DFT results

Pb3Mg3(TeO6)(PO4)2 in P321, mobile electrons; HSE06 + spin-orbit coupling; Seebeck coefficient S at room temperature and doping concentration 1e+18 cm⁻³: -424 μV K⁻¹; Seebeck coefficient S at room temperature and doping concentration 1e+19 cm⁻³: -232 μV K⁻¹; Seebeck coefficient S at room temperature and doping concentration 1e+20 cm⁻³: -79 μV K⁻¹
Mg4P6ON12 in I-43m, valence-band holes; r2SCAN + spin-orbit coupling; Seebeck coefficient S at room temperature and doping concentration 1e+18 cm⁻³: 787 μV K⁻¹; Seebeck coefficient S at room temperature and doping concentration 1e+19 cm⁻³: 589 μV K⁻¹; Seebeck coefficient S at room temperature and doping concentration 1e+20 cm⁻³: 391 μV K⁻¹; Seebeck coefficient S at room temperature and doping concentration 1e+21 cm⁻³: 196 μV K⁻¹
TlTbSe2 in R-3m, electrons; r2SCAN + spin-orbit coupling; Seebeck coefficient S at room temperature and doping concentration 1e+18 cm⁻³: -648 μV K⁻¹; Seebeck coefficient S at room temperature and doping concentration 1e+19 cm⁻³: -451 μV K⁻¹; Seebeck coefficient S at room temperature and doping concentration 1e+20 cm⁻³: -257 μV K⁻¹; Seebeck coefficient S at room temperature and doping concentration 1e+21 cm⁻³: -99 μV K⁻¹
Sr3Al2P4 in C2/c, mobile electrons; HSE06 + spin-orbit coupling; Seebeck coefficient S at room temperature and doping concentration 1e+18 cm⁻³: -460 μV K⁻¹; Seebeck coefficient S at room temperature and doping concentration 1e+19 cm⁻³: -265 μV K⁻¹; Seebeck coefficient S at room temperature and doping concentration 1e+20 cm⁻³: -106 μV K⁻¹; Seebeck coefficient S at room temperature and doping concentration 1e+21 cm⁻³: -62 μV K⁻¹
Rb4Mg3H10 in Cmce, electrons; r2SCAN + spin-orbit coupling; Seebeck coefficient S at room temperature and doping concentration 1e+18 cm⁻³: -479 μV K⁻¹; Seebeck coefficient S at room temperature and doping concentration 1e+19 cm⁻³: -285 μV K⁻¹; Seebeck coefficient S at room temperature and doping concentration 1e+20 cm⁻³: -120 μV K⁻¹; Seebeck coefficient S at room temperature and doping concentration 1e+21 cm⁻³: -36 μV K⁻¹
BaBe2(BO3)2 in Fddd, valence-band holes; r2SCAN + spin-orbit coupling; Seebeck coefficient S at room temperature and doping concentration 1e+18 cm⁻³: 660 μV K⁻¹; Seebeck coefficient S at room temperature and doping concentration 1e+19 cm⁻³: 463 μV K⁻¹; Seebeck coefficient S at room temperature and doping concentration 1e+20 cm⁻³: 271 μV K⁻¹; Seebeck coefficient S at room temperature and doping concentration 1e+21 cm⁻³: 118 μV K⁻¹
KYO2 in R-3m, mobile electrons; HSE06 + spin-orbit coupling; Seebeck coefficient S at room temperature and doping concentration 1e+18 cm⁻³: -548 μV K⁻¹; Seebeck coefficient S at room temperature and doping concentration 1e+19 cm⁻³: -351 μV K⁻¹; Seebeck coefficient S at room temperature and doping concentration 1e+20 cm⁻³: -166 μV K⁻¹; Seebeck coefficient S at room temperature and doping concentration 1e+21 cm⁻³: -49 μV K⁻¹
BaGeTeO6 in P-6c2, holes; HSE06 + spin-orbit coupling; Seebeck coefficient S at room temperature and doping concentration 1e+18 cm⁻³: 652 μV K⁻¹; Seebeck coefficient S at room temperature and doping concentration 1e+19 cm⁻³: 455 μV K⁻¹; Seebeck coefficient S at room temperature and doping concentration 1e+20 cm⁻³: 266 μV K⁻¹; Seebeck coefficient S at room temperature and doping concentration 1e+21 cm⁻³: 122 μV K⁻¹
anti-K2NiF4-type Ca4Bi2O, valence-band holes; r2SCAN + spin-orbit coupling (remark: The undoped crystal's own electrons and holes change the coefficient by 10 μV/K or more up to 10¹⁸ per cm³ at 900 K, and the second set's often at heavier doping and lower temperature too. Those values hang on the gap, and on giving electrons and holes the same relaxation time. r2SCAN usually makes a gap too narrow. HSE06 gives these bands a gap of 0.87 eV); Seebeck coefficient S at room temperature and doping concentration 1e+18 cm⁻³: 379 μV K⁻¹; Seebeck coefficient S at room temperature and doping concentration 1e+19 cm⁻³: 195 μV K⁻¹; Seebeck coefficient S at room temperature and doping concentration 1e+20 cm⁻³: 63 μV K⁻¹
CuIn2AsS2 in I-4m2, mobile electrons; HSE06 + spin-orbit coupling; Seebeck coefficient S at room temperature and doping concentration 1e+18 cm⁻³: -198 μV K⁻¹; Seebeck coefficient S at room temperature and doping concentration 1e+19 cm⁻³: -63 μV K⁻¹
Sr3B2S6 in C2/c, holes; r2SCAN + spin-orbit coupling; Seebeck coefficient S at room temperature and doping concentration 1e+18 cm⁻³: 644 μV K⁻¹; Seebeck coefficient S at room temperature and doping concentration 1e+19 cm⁻³: 446 μV K⁻¹; Seebeck coefficient S at room temperature and doping concentration 1e+20 cm⁻³: 247 μV K⁻¹; Seebeck coefficient S at room temperature and doping concentration 1e+21 cm⁻³: 58 μV K⁻¹
Ba3Bi2TeO9 in P-3c1, electrons; r2SCAN + spin-orbit coupling; Seebeck coefficient S at room temperature and doping concentration 1e+18 cm⁻³: -420 μV K⁻¹; Seebeck coefficient S at room temperature and doping concentration 1e+19 cm⁻³: -228 μV K⁻¹; Seebeck coefficient S at room temperature and doping concentration 1e+20 cm⁻³: -76 μV K⁻¹; Seebeck coefficient S at room temperature and doping concentration 1e+21 cm⁻³: -24 μV K⁻¹
K4CaU3O12 in Im-3m, valence-band holes; r2SCAN + spin-orbit coupling; Seebeck coefficient S at room temperature and doping concentration 1e+18 cm⁻³: 622 μV K⁻¹; Seebeck coefficient S at room temperature and doping concentration 1e+19 cm⁻³: 424 μV K⁻¹; Seebeck coefficient S at room temperature and doping concentration 1e+20 cm⁻³: 232 μV K⁻¹; Seebeck coefficient S at room temperature and doping concentration 1e+21 cm⁻³: 80 μV K⁻¹
K2B2S7 in C2/c, valence-band holes; HSE06 + spin-orbit coupling; Seebeck coefficient S at room temperature and doping concentration 1e+18 cm⁻³: 617 μV K⁻¹; Seebeck coefficient S at room temperature and doping concentration 1e+19 cm⁻³: 420 μV K⁻¹; Seebeck coefficient S at room temperature and doping concentration 1e+20 cm⁻³: 229 μV K⁻¹; Seebeck coefficient S at room temperature and doping concentration 1e+21 cm⁻³: 83 μV K⁻¹
Ba2Bi2O5 in P4/mmm, valence-band holes; r2SCAN + spin-orbit coupling (remark: The undoped crystal's own electrons and holes change the coefficient by 10 μV/K or more up to 10²⁰ per cm³ at 300 K, up to 10²⁰ at 600 K and up to 10²⁰ at 900 K, and the second set's often at heavier doping and lower temperature too. Those values, of which some even have their sign reversed, hang on the overlap, and on giving electrons and holes the same relaxation time. r2SCAN can close a real gap. HSE06 gives these bands no gap); Seebeck coefficient S at room temperature and doping concentration 1e+18 cm⁻³: -14 μV K⁻¹; Seebeck coefficient S at room temperature and doping concentration 1e+19 cm⁻³: -13 μV K⁻¹; Seebeck coefficient S at room temperature and doping concentration 1e+20 cm⁻³: -12 μV K⁻¹; Seebeck coefficient S at room temperature and doping concentration 1e+21 cm⁻³: 11 μV K⁻¹
MoN2 in P-6m2, holes; HSE06 + spin-orbit coupling; Seebeck coefficient S at room temperature and doping concentration 1e+18 cm⁻³: 361 μV K⁻¹; Seebeck coefficient S at room temperature and doping concentration 1e+19 cm⁻³: 175 μV K⁻¹; Seebeck coefficient S at room temperature and doping concentration 1e+20 cm⁻³: 69 μV K⁻¹